DFT results

Q: What does transition-state theory on rev-vdW-DF2//r²SCAN+rVV10 (no better than guessing on published processes) give for the initial uptake of tricarbonyl(trimethylenemethane)ruthenium after the inhibitor iodoethane (100 Pa; a layer with a one-molecule gap in each cell wherever it stays) on clean Ru(0001) compared with amorphous SiO2 with an OH density of 4.1 nm⁻² (precursor at 10 Pa) (remark: this method missed its lab check on sticking probabilities; first steps on ideal surfaces, not a film's selectivity; one patch of a glass that a learned potential made; the reference surface relaxed to a lower form; the slab has a lower form; this approach missed its lab check on selectivity; uptake on Ru(0001) may be too high)?
A: The log10[uptake rate on Ru(0001) / uptake rate on SiO2] at 150 °C is 8.7.